First-principles data

compound  symmetry  method  remark  energy released on H$_2$ uptake [eV per molecule]
Y4Mg3Tl  R-3m  r2SCAN meta-GGA  the crystal is unstable  2.39
InMoZr$_2$  Fm$\bar{3}$m, no. 225  r2SCAN meta-GGA  the crystal is unstable  3.41